Q: What does r²SCAN give for an In atom (neighbours O at 2.08, 2.10, 2.13, 2.15 and 2.16 Å; nearest metal Zn at 2.94 Å; 4.05 Å from the defect) at interstitial H (charge 0; as H on metal; nearest metals Zn at 1.6 Å, In at 2.0 Å, Zn at 2.5 Å, Zn at 2.7 Å and Ga at 3.0 Å) in am-InGaZnO4 (remark: a learned potential made the glass; the structure isn't a minimum in HSE06; this form is never the stable one in HSE06)?
A: The s-projected atomic spin population (PAW sphere) is -0.001 electrons, the atomic p spin population (PAW sphere) is 0.000 electrons and the d-orbital spin population in the atom's PAW sphere is 0.001 electrons.